First-principles data

monoclinic Cu2CdSnSe3S (No. 8) / HSE06+SOC / hole effective mass along the heaviest direction 1.1 mₑ / hole DOS effective mass 0.79 mₑ / effective density of states in the valence band at 300 K 1.7e+19 per cm³
cubic double perovskite Sr2AlNbO6 / DFT-r2SCAN / computed minimum direct band gap 3.50 eV
tetragonal Hf2CoNi (No. 123) / DFT-r2SCAN / magnetization M 0.00 μB/atom
LaYBi2 (R-3m) / r2SCAN+rVV10 / average Bader volume of La 24.7 Å^3 / average Bader volume of Y 17.9 Å^3 / average Bader volume of Bi 46.1 Å^3
rhombohedral CaMg2Au2Al2 (No. 166) / DFT-r2SCAN / imaginary dielectric function ε2 (interband only) at 3 eV 11 / imaginary dielectric function ε2 (interband only) at 5 eV 5.8
orthorhombic Ir3Zn5 (No. 65) / DFT-r2SCAN / PDOS(EF) of iridium 5d orbitals per eV per atom of Ir 0.59 / PDOS(EF) of zinc 3d orbitals per eV per atom of Zn 0.014
monoclinic FePSe (No. 14) / DFT-r2SCAN / elastic stiffness C11 311 GPa / elastic stiffness C12 48.2 GPa / elastic stiffness C13 65.6 GPa / elastic stiffness C22 370 GPa / elastic stiffness C23 52.7 GPa / elastic stiffness C33 319 GPa
orthorhombic HfZn3 (No. 63) / DFT-r2SCAN / reflectance at 450 nm 50 % / reflectance at 550 nm 54 % / reflectance at 633 nm 56 % / reflectance at 650 nm 56 %